When a cadmium-for-indium substitution (Cd(In)) in ScZn3InO6 (R3m) (site fraction 1/4) is calculated with r2SCAN meta-GGA, the total spin magnetic moment of the cell is 0.999 Bohr magnetons and the maximum local spin moment is 0.137 Bohr magnetons.
When a scandium-for-titanium substitution (Sc(Ti)) in TiGaF5 (C2/c) (site fraction 1/4) is calculated with HLE17, the total spin magnetic moment of the cell is 1 Bohr magnetons and the maximum local spin moment is 0.506 Bohr magnetons.
We ran SCAN+rVV10 on a tin-for-phosphorus substitution (Sn(P)) in PH4I (P4/nmm) (site fraction 1/8) and found that its total spin magnetic moment of the cell is 0.999 Bohr magnetons and its maximum local spin moment is 0.080 Bohr magnetons.
We ran DFT (PBEsol) on a neutral phosphorus vacancy (V(P)) (7-fold site) in Ca3Mg2Cu2P4 (P-3m1) (supercell of 33 atoms) (remark: doubtful) and found that its total spin magnetic moment of the cell is 0.256 Bohr magnetons and its maximum local spin moment is 0.008 Bohr magnetons.
We ran r2SCAN meta-GGA on a neutral I vacancy (site 2 of 4) in TlAlI4 (P21/c) (24-atom cell) and found that its total spin magnetic moment of the cell is 1 Bohr magnetons and its maximum local spin moment is 0.321 Bohr magnetons.
When Cr substituting for Sb in SnSb2Te4 (R-3m) (1 in 8) is calculated with r2SCAN+rVV10, the total spin magnetic moment of the cell is 3 Bohr magnetons and the maximum local spin moment is 3.382 Bohr magnetons.
When Al substituting for Ge in Sr3Ga3Ge2TaO14 (P321) (1 in 4) is calculated with r2SCAN+rVV10, the total spin magnetic moment of the cell is 1 Bohr magnetons and the maximum local spin moment is 0.416 Bohr magnetons.
We ran PBEsol+SOC on Pt substituting for V in YVO4 (I41/amd) (25% Pt) and found that its total spin magnetic moment of the cell is 1.031 Bohr magnetons, its maximum local spin moment is 0.462 Bohr magnetons and its largest magnitude of the atomic orbital moment μ_L is 0.550 Bohr magnetons.
When a platinum-for-bismuth substitution (Pt(Bi)) in kusachiite (Bi2CuO4) (site fraction 1/8) is calculated with HSE06 hybrid DFT (remark: not the ground state), the total spin magnetic moment of the cell is 3 Bohr magnetons and the maximum local spin moment is 0.661 Bohr magnetons.
We ran r2SCAN+rVV10 on a hafnium-for-vanadium substitution (Hf(V)) in ScVO4 (Cmcm) (site fraction 1/6) and found that its total spin magnetic moment of the cell is 1 Bohr magnetons and its maximum local spin moment is 0.327 Bohr magnetons.
We ran optPBE-vdW on Zn substituting for Nb in Li3NbO4 (I-43m) (1 in 4) and found that its total spin magnetic moment of the cell is 3 Bohr magnetons and its maximum local spin moment is 0.487 Bohr magnetons.
We ran EV93 on neutral tungsten on the tellurium site (W(Te)) in a sheet of WSTe (supercell of 48 atoms) and found that its total spin magnetic moment of the cell is 2 Bohr magnetons and its maximum local spin moment is 1.223 Bohr magnetons.
We ran r2SCAN+rVV10 on a neutral F interstitial in ZnTiN2 (I-42d) (40-atom cell) (remark: doubtful: the moment doesn't fit the electron count, so bands are partly filled on this k-mesh) and found that its total spin magnetic moment of the cell is 0.742 Bohr magnetons and its maximum local spin moment is 0.077 Bohr magnetons.
We ran r2SCAN meta-GGA on a silver-for-iron substitution (Ag(Fe)) in L12 FePd3 (site fraction 1/8) (remark: doubtful) and found that its total spin magnetic moment of the cell is 30.66 Bohr magnetons.
We ran r2SCAN meta-GGA on a neutral strontium vacancy (V(Sr)) (3-fold site) in Sr4N2HBr (R-3m) (supercell of 32 atoms) and found that its total spin magnetic moment of the cell is 2 Bohr magnetons and its maximum local spin moment is 0.618 Bohr magnetons.
When a neutral Bi vacancy in a sheet of BiSeBr (36-atom cell) is calculated with r2SCAN meta-GGA, the total spin magnetic moment of the cell is 3 Bohr magnetons and the maximum local spin moment is 0.465 Bohr magnetons.
When a phosphorus-for-selenium substitution (P(Se)) (site 1 of 2) in FrCrSe2 (R3m) (site fraction 1/14) is calculated with PBEsol+SOC, the total spin magnetic moment of the cell is 20.02 Bohr magnetons, the maximum local spin moment is 3.056 Bohr magnetons and the largest magnitude of the atomic orbital moment μ_L is 0.004 Bohr magnetons.
We ran SCAN+rVV10 on a selenium-for-fluorine substitution (Se(F)) in KBrF4 (I4/mcm) (site fraction 1/16) and found that its total spin magnetic moment of the cell is 1 Bohr magnetons and its maximum local spin moment is 0.513 Bohr magnetons.
We ran r2SCAN meta-GGA on a selenium-for-ruthenium substitution (Se(Ru)) in Ba2LaRuO6 (R-3) (site fraction 1/4) (remark: not the ground state) and found that its total spin magnetic moment of the cell is 8 Bohr magnetons and its maximum local spin moment is 1.650 Bohr magnetons.
When a neutral sulfur vacancy (V(S)) in baryte (BaSO4) (supercell of 48 atoms) is calculated with OFR2, the total spin magnetic moment of the cell is 6 Bohr magnetons and the maximum local spin moment is 1.340 Bohr magnetons.
We ran SCAN+rVV10 on a neutral aluminum vacancy (V(Al)) (4-fold site) in inverse spinel NiAl2O4 (Imma) (supercell of 28 atoms) and found that its total spin magnetic moment of the cell is 4.999 Bohr magnetons and its maximum local spin moment is 1.221 Bohr magnetons.
We ran PBEsol+D3(BJ) on a neutral gallium vacancy (V(Ga)) (next to 1 Ga and 3 Se) in ordered GaTe0.5Se0.5 (P-6m2) (supercell of 32 atoms) (remark: doubtful) and found that its total spin magnetic moment of the cell is 0.000 Bohr magnetons and its maximum local spin moment is 0.000 Bohr magnetons.
We ran DFT (PBEsol) on a silicon-for-aluminum substitution (Si(Al)) in Cs2AlF5 (P4/mmm) (site fraction 1/4) (remark: doubtful) and found that its total spin magnetic moment of the cell is 0.111 Bohr magnetons and its maximum local spin moment is 0.001 Bohr magnetons.
When a neutral chlorine vacancy (V(Cl)) (site 1 of 2) in Na2ScAgCl6 (R3) (supercell of 30 atoms) is calculated with HSE06 hybrid DFT, the total spin magnetic moment of the cell is 1 Bohr magnetons.
We ran DFT-LDA on a gold-for-silicon substitution (Au(Si)) in SrSiO3 (Pm-3m) (site fraction 1/8) and found that its total spin magnetic moment of the cell is 0.998 Bohr magnetons and its maximum local spin moment is 0.468 Bohr magnetons.
When As substituting for S (site 5 of 8) in Cd3ZnS4 (P3m1) (1 in 24) is calculated with DFT (PBEsol) (remark: doubtful: the moment doesn't fit the electron count, so bands are partly filled on this k-mesh), the total spin magnetic moment of the cell is 0.750 Bohr magnetons and the maximum local spin moment is 0.189 Bohr magnetons.
When a neutral Cu vacancy (6-fold site) in CuFeSe2 (P-42m) (32-atom cell) is calculated with HSE06 hybrid DFT, the total spin magnetic moment of the cell is 0.000 Bohr magnetons and the maximum local spin moment is 3.581 Bohr magnetons.
When Co substituting for Ni in O1-NiO2 (P-3m1) (1 in 18) is calculated with r2SCAN+rVV10, the total spin magnetic moment of the cell is 1 Bohr magnetons and the maximum local spin moment is 0.838 Bohr magnetons.
When a molybdenum-for-zirconium substitution (Mo(Zr)) in monoclinic ZrO2 (P2_1/c) (site fraction 1/8) is calculated with mBEEF, the total spin magnetic moment of the cell is 2 Bohr magnetons and the maximum local spin moment is 1.686 Bohr magnetons.
When Cr substituting for Mn in MnBiVO5 (P1) (1 in 4) is calculated with DFT (PBEsol), the total spin magnetic moment of the cell is 1 Bohr magnetons and the maximum local spin moment is 3.973 Bohr magnetons.
We ran DFT-LDA on a neutral Sn interstitial in Sr2SnI6 (R-3m) (36-atom cell) (remark: doubtful) and found that its total spin magnetic moment of the cell is 0.145 Bohr magnetons and its maximum local spin moment is 0.075 Bohr magnetons.
We ran PBEsol+SOC on a neutral magnesium vacancy (V(Mg)) (site 3 of 3) in ordered Mg0.75Zn0.25O (C2/m) (supercell of 32 atoms) and found that its total spin magnetic moment of the cell is 1.926 Bohr magnetons, its maximum local spin moment is 0.241 Bohr magnetons and its largest magnitude of the atomic orbital moment μ_L is 0.009 Bohr magnetons.